{"compound": "AgGaSe₂O₈", "space_group": "#12", "method": "MACE-MPA-0 (machine-learned potential)", "softest optical mode frequency at q = 0 (negative if unstable) [1/cm]": 29.44}
{"compound": "Rb₂CaCl₂I₂", "space_group": "#139", "method": "PET-MAD-S 1.6 (machine-learned potential)", "softest optical mode frequency at q = 0 (negative if unstable) [1/cm]": 32.25}
{"compound": "KUF6", "space_group": "R-3", "method": "N12", "softest optical mode frequency at q = 0 (negative if unstable) [1/cm]": 53.75}
{"compound": "Hf₂Ti₇C₆", "space_group": "#1", "method": "PET-OMAD-S (machine-learned potential)", "softest optical mode frequency at q = 0 (negative if unstable) [1/cm]": 131.1}
{"compound": "YRu2Cu3", "space_group": "P6/mmm", "method": "PET-OMat-S (machine-learned potential)", "softest optical mode frequency at q = 0 (negative if unstable) [1/cm]": 60.81}
{"compound": "Ti3Ru4Pt2Al3", "space_group": "P-3m1", "method": "MACE-MPA-0 (machine-learned potential)", "softest optical mode frequency at q = 0 (negative if unstable) [1/cm]": 61.25}
{"compound": "PdAgSn₄", "space_group": "#123", "method": "LDA", "softest optical mode frequency at q = 0 (negative if unstable) [1/cm]": 49.42}
{"compound": "Cs₂HAuBr₆", "space_group": "#139", "method": "PET-OMat-S (machine-learned potential)", "softest optical mode frequency at q = 0 (negative if unstable) [1/cm]": 15.95}
{"compound": "Cd₆Ag₂Ga", "space_group": "#164", "method": "PET-MAD-S 1.6 (machine-learned potential)", "softest optical mode frequency at q = 0 (negative if unstable) [1/cm]": 18.89}
{"compound": "ordered Mg₀.₅Cd₀.₂₅Hg₀.₂₅Te", "space_group": "#82", "method": "GGA-PBEsol", "softest optical mode frequency at q = 0 (negative if unstable) [1/cm]": 31.36}
{"compound": "V7AlN2", "space_group": "Fm-3m", "method": "PET-MAD-S 1.6 (machine-learned potential)", "softest optical mode frequency at q = 0 (negative if unstable) [1/cm]": 42.54}
{"compound": "Si₂H₂Cl₄", "space_group": "#14", "method": "BLYP+D3(BJ)", "softest optical mode frequency at q = 0 (negative if unstable) [1/cm]": 42.88}
{"compound": "Ba₃FeTa₂O₉", "space_group": "#164", "method": "CHGNet 0.3.0 (machine-learned potential)", "softest optical mode frequency at q = 0 (negative if unstable) [1/cm]": 71.14}
{"compound": "ZrTi₂Ta₆", "space_group": "#12", "method": "PET-OMat-S (machine-learned potential)", "softest optical mode frequency at q = 0 (negative if unstable) [1/cm]": 46.59}
{"compound": "PtCo₂Ni₂Al₅", "space_group": "#160", "method": "PET-OMat-S (machine-learned potential)", "softest optical mode frequency at q = 0 (negative if unstable) [1/cm]": 76.91}
{"compound": "Zn4SSe2Te", "space_group": "I-42m", "method": "GGA-PBEsol", "softest optical mode frequency at q = 0 (negative if unstable) [1/cm]": 65.73}
{"compound": "Ag2PdO2", "space_group": "Immm", "system": "+2% biaxial strain in the (010) plane, other dimensions held", "method": "GGA-PBEsol", "softest optical mode frequency at q = 0 (negative if unstable) [1/cm]": 31.99}
{"compound": "Sr₄RhAg₃", "space_group": "#166", "method": "GGA-PBEsol", "softest optical mode frequency at q = 0 (negative if unstable) [1/cm]": 45.96}
{"compound": "ordered Cd₀.₅Hg₀.₅Se₀.₂₅Te₀.₇₅", "space_group": "#38", "method": "MACE-MPA-0 (machine-learned potential)", "softest optical mode frequency at q = 0 (negative if unstable) [1/cm]": 20.59}
{"compound": "Ti₃NbB₄", "space_group": "#166", "method": "PET-OMat-S (machine-learned potential)", "softest optical mode frequency at q = 0 (negative if unstable) [1/cm]": 147.6}
{"compound": "MnNi₅In₄", "space_group": "#123", "method": "PET-OMat-S (machine-learned potential)", "softest optical mode frequency at q = 0 (negative if unstable) [1/cm]": 54.21}
{"compound": "IrCo₅Ag₂", "space_group": "#38", "method": "MACE-MPA-0 (machine-learned potential)", "softest optical mode frequency at q = 0 (negative if unstable) [1/cm]": 49.34}
{"compound": "Ca₃PdGa₃Ge₂", "space_group": "#189", "method": "PET-OMAD-S (machine-learned potential)", "softest optical mode frequency at q = 0 (negative if unstable) [1/cm]": 98.06}
{"compound": "AgNi₃Al₄", "space_group": "#123", "method": "GGA-PBEsol", "softest optical mode frequency at q = 0 (negative if unstable) [1/cm]": 105.4}
{"compound": "SrTiIrAl", "space_group": "F-43m", "method": "LDA", "softest optical mode frequency at q = 0 (negative if unstable) [1/cm]": 126.3}
{"compound": "TaMoCo₆", "space_group": "#107", "method": "EAM (force field)", "softest optical mode frequency at q = 0 (negative if unstable) [1/cm]": 116.7}
{"compound": "YbHg2P2", "space_group": "P-3m1", "method": "HSE", "softest optical mode frequency at q = 0 (negative if unstable) [1/cm]": 47.32}
{"compound": "In₂BiS", "space_group": "#123", "method": "PET-OMat-S (machine-learned potential)", "softest optical mode frequency at q = 0 (negative if unstable) [1/cm]": -86.91}
{"compound": "COTe", "space_group": "#160", "system": "at p = 2 GPa", "method": "optB88-vdW", "softest optical mode frequency at q = 0 (negative if unstable) [1/cm]": 122.2}
{"compound": "C₁₁H₆ClO₃P", "space_group": "#2", "system": "at p = 4.5 GPa", "method": "PET-MAD-S 1.6+D3(BJ) (machine-learned potential)", "softest optical mode frequency at q = 0 (negative if unstable) [1/cm]": 70.89}
{"compound": "C₄H₅N₃Se", "space_group": "#2", "system": "at p = 1.5 GPa", "method": "r2SCAN+D3(BJ)", "softest optical mode frequency at q = 0 (negative if unstable) [1/cm]": 40.78}
{"compound": "UReB₃", "space_group": "#194", "system": "+3.6% (0001) biaxial strain, out-of-plane dimension fixed", "method": "r²SCAN", "softest optical mode frequency at q = 0 (negative if unstable) [1/cm]": 115.8}